First-principles data

Li3Pt6Al (space group Cmmm) | DFT-r2SCAN | formation energy: -0.6 eV per atom
TeSO (space group P2_1) | r2SCAN+rVV10 | magnetization M: 0.0 μB/atom